DFT results

Task: estimate the HSEsol result for the (11-20) surface of Y3Se2 in R-3c (13.7 Å film).
Answer: work function 2.63 eV